{"compound": "TiMoCo4", "space_group": "F-43m, no. 216", "method": "SCAN", "electronic DOS in a window of about ±0.2 eV centered on the Fermi energy [states/eV per atom]": 0.712, "spin polarization near E_F [%]": -6.77, "largest local spin magnetic moment μ_spin [Bohr magnetons]": 1.496}
{"compound": "FePtB2", "space_group": "Pmc2_1, no. 26", "method": "WC", "remark": "doubtful: the average over energy may be far from the value at the Fermi level itself, and can even change the other way", "electronic DOS in a window of about ±0.2 eV centered on the Fermi energy [states/eV per atom]": 0.406}
{"compound": "MoSb", "space_group": "P-6m2, no. 187", "method": "PBE+SOC", "electronic DOS in a window of about ±0.2 eV centered on the Fermi energy [states/eV per atom]": 0.511, "average Fermi velocity [10⁵ m/s]": 4.931}
{"compound": "Li2SnSi", "space_group": "P63/mmc", "system": "at 2 GPa", "method": "PW91", "electronic DOS in a window of about ±0.2 eV centered on the Fermi energy [states/eV per atom]": 0.349}
{"compound": "RuNbO4", "space_group": "Cmmm", "method": "TPSS", "electronic DOS in a window of about ±0.2 eV centered on the Fermi energy [states/eV per atom]": 0.646}
{"compound": "ordered Hf0.5Ti0.5Si", "space_group": "Pmc2_1, no. 26", "method": "r²SCAN", "electronic DOS in a window of about ±0.2 eV centered on the Fermi energy [states/eV per atom]": 0.242}
{"compound": "Pt3PdSiGe3", "space_group": "Pm, no. 6", "system": "lattice parameters set to Pt3NiSiGe3 values", "method": "PBE", "electronic DOS in a window of about ±0.2 eV centered on the Fermi energy [states/eV per atom]": 0.243}
{"compound": "MgAg2", "space_group": "Immm, no. 71", "system": "-2.25% strain along the [001] axis, no transverse cell relaxation", "method": "r²SCAN", "electronic DOS in a window of about ±0.2 eV centered on the Fermi energy [states/eV per atom]": 0.278, "average Fermi velocity [10⁵ m/s]": 13.06, "E_strain [meV/atom]": 3.856, "uniaxial stress σ (positive in tension) [GPa]": -3.236}
{"compound": "Mn2Ni4MgGa", "space_group": "R-3m", "method": "PBEsol", "electronic DOS in a window of about ±0.2 eV centered on the Fermi energy [states/eV per atom]": 0.709, "spin polarization near E_F [%]": -35.20, "largest local spin magnetic moment μ_spin [Bohr magnetons]": 3.321}
{"compound": "Sr2ZrCN4", "space_group": "C2/m, no. 12", "method": "r²SCAN", "electronic DOS in a window of about ±0.2 eV centered on the Fermi energy [states/eV per atom]": 0.403}
{"compound": "CoPd3GeSi3", "space_group": "Pm, no. 6", "system": "(001) plane strained biaxially by +1%", "method": "PBE", "electronic DOS in a window of about ±0.2 eV centered on the Fermi energy [states/eV per atom]": 0.305, "E_strain [meV/atom]": 1.872, "mean in-plane normal stress in the tension-positive convention [GPa]": 2.075}
{"compound": "Ag3Pd3Sn2", "space_group": "Pmm2", "system": "on the lattice of Ag3Cu3Sn2", "method": "PBE", "electronic DOS in a window of about ±0.2 eV centered on the Fermi energy [states/eV per atom]": 0.387}